monoclinic MnCoSi$_{2}$ (space group P2$_{1}$, monoclinic) was studied in r2SCAN, where its Mn 3d projected DOS at the Fermi level (states/eV per Mn atom) equals 0.59, its Co 3d projected DOS at the Fermi level (states/eV per Co atom) equals 0.44 and its Si 3p projected DOS at the Fermi level (states/eV per Si atom) equals 0.053.